Simulation summary

- the reactant complex of the gas-phase oxygen transfer Pt(CH3)2(CO) + N2O → PtO(CH3)2(CO) + N2, singlet: ωB97X-D3(BJ) nitrogen–oxygen distance for the bond that the reaction cleaves 1.19 Å, N–O Mayer BO (bond cleaved in the reaction) 1.52, r(Pt–O) for the bond made in the reaction 2.40 Å, Mayer bond order of the Pt–O bond formed in the reaction 0.11